Computed values

crystal & symmetry & theory & theoretical bandgap energy [eV] \\
\hline
CsUCl5 & C2/c & r²SCAN+U & 1.96 \\
BiPtAs & P2$_{1}$3, no. 198 & HSE06 & 0.00 \\
palladium(IV) oxide & P6$_{3}$mc, no. 186 & HSE06 & 2.59 \\
calcium tetrahydroxyborate & P$\bar{1}$, no. 2 & HSE06 & 7.26 \\
FeNi3Rh2 & C2/m & HSE06 & 0.00 \\
Ba4BiBr3 & Cmmm & HSE06 & 0.00 \\
Nb5Si2Sb & I4/mcm & r²SCAN & 0.00 \\
Ni$_{4}$TiHf$_{2}$As$_{4}$ & Pm, no. 6 & HSE06 & 0.00 \\